compound & space group & system & theory & strain energy per atom [meV per atom] & σ_uniaxial (tensile > 0) [GPa] \\
\hline
Pb2Sn4SSe5 & Cm & -1.5% uniaxial strain along [001], other dimensions held & MACE-MPA-0 (machine-learned potential) & 1.430 & -1.113 \\